crystal & case & method & remark & d(S_ads–Hf_surf), shortest [Å] & d(H_ads–O_surf), shortest [Å] & Δd$_{max}$(S–H)/d$_{0}$ upon adsorption [%] & q$_{Bader}$ of the adsorbed molecule [e] \\
\hline
bare a-HfO$_{2}$ & butanethiol adsorbed, 1.19 nm² supercell & r²SCAN+rVV10 & one patch of a glass that a learned potential made & 2.67 & 1.80 & 4 & 0.07 \\